DFT results

* NbO (niobium monoxide) (P6₃/mmc): DFT (PBE) density 8.23 g/cm³, energy above competing phases 385 meV/atom, cohesive energy 6.69 eV/atom, states at Fermi level 0.47 per eV per atom; vs experimental value: NbO (Pm-3m): cohesive energy 7.3 eV per atom (heat of atomization of crystalline solid); NbO (cubic, Pm-3m): density 7.3 g/cm³ (theoretical density)
* Y₃Fe₂Si₃ (Cmcm): DFT (r2SCAN) density 5.09 g/cm³, energy above competing phases 39 meV/atom, cohesive energy 5.10 eV/atom, states at Fermi level 0.38 per eV per atom
* TbPd₄Cd₃ (Im3̄m): DFT (r2SCAN) density 10.71 g/cm³, energy above competing phases 11 meV/atom, states at Fermi level 0.26 per eV per atom
* LuTaCS (R3m): DFT (PBE) density 11.14 g/cm³, cohesive energy 6.87 eV/atom, states at Fermi level 0.07 per eV per atom
* YCu₃Al₄O₁₂ (P1̄): DFT (r2SCAN) density 5.29 g/cm³, energy above competing phases 78 meV/atom, cohesive energy 5.54 eV/atom
* SbPO2F4 (P-1): r²SCAN+D4 density 3.57 g/cm³, energy above competing phases 15 meV/atom
* CH₃SI (P2₁): r²SCAN+D4 density 2.71 g/cm³, energy above competing phases 85 meV/atom
* Fe₅AlSi₂ (R3̄m): DFT (r2SCAN) density 7.02 g/cm³, cohesive energy 4.74 eV/atom, states at Fermi level 0.635 per eV per atom
* Na₂AgI₄ (C2/m): DFT (r2SCAN) density 4.58 g/cm³, energy above competing phases 34 meV/atom, cohesive energy 2.34 eV/atom
* ZnHfN₂ (P3m1): DFT (PBEsol) density 9.50 g/cm³
* ScCoGa₅ (P4/mmm): DFT (r2SCAN) density 6.81 g/cm³, energy above competing phases -29 meV/atom, cohesive energy 3.71 eV/atom, states at Fermi level 0.29 per eV per atom
* KIrAs (P4/nmm): optB86b-vdW density 6.18 g/cm³, energy above competing phases 22 meV/atom, states at Fermi level 0.55 per eV per atom
* ZnIn₂Te₄ (zinc indium telluride) (I4̄): DFT (r2SCAN) density 5.56 g/cm³, energy above competing phases -22 meV/atom; vs experimental value: density 5.83 g/cm³ (defect chalcopyrite)
* CsAuCl₂ (Cccm): r²SCAN+rVV10 density 5.17 g/cm³, cohesive energy 3.14 eV/atom
* Ta₂FeB₂ (P4/mbm): DFT (r2SCAN) density 12.96 g/cm³, energy above competing phases -10 meV/atom, cohesive energy 7.31 eV/atom, states at Fermi level 0.33 per eV per atom
* SrCoIn₅ (P4/mmm): DFT (r2SCAN) density 7.22 g/cm³, cohesive energy 2.84 eV/atom, states at Fermi level 0.38 per eV per atom
* FePS4 (C2/m): r²SCAN+rVV10 density 2.89 g/cm³, energy above competing phases 43 meV/atom, cohesive energy 3.81 eV/atom
* AgCuMnTe₂ (Cc): r²SCANh density 5.91 g/cm³
* ThU2Sb2As3 (P4/nmm): DFT (r2SCAN) density 9.43 g/cm³, energy above competing phases 23 meV/atom, cohesive energy 4.83 eV/atom, states at Fermi level 0.38 per eV per atom
* CsCu₂I₃ (Cmcm): DFT (r2SCAN) density 4.96 g/cm³, energy above competing phases 1 meV/atom, cohesive energy 2.78 eV/atom; vs experimental value: density 5.01 g/cm³ (single crystal)
* Na₃WN₃ (Aem2): DFT (r2SCAN) density 4.53 g/cm³, cohesive energy 4.23 eV/atom
* Ac₂NiFeO₆ (Fm3̄m): r²SCAN+U density 9.01 g/cm³, energy above competing phases 6 meV/atom, states at Fermi level 0.10 per eV per atom
* FeNiB (Ima2): DFT (r2SCAN) density 7.81 g/cm³, energy above competing phases 51 meV/atom, cohesive energy 5.38 eV/atom, states at Fermi level 0.48 per eV per atom
* CaZrNi2Bi2 (P-4m2): DFT (r2SCAN) density 8.64 g/cm³, cohesive energy 4.17 eV/atom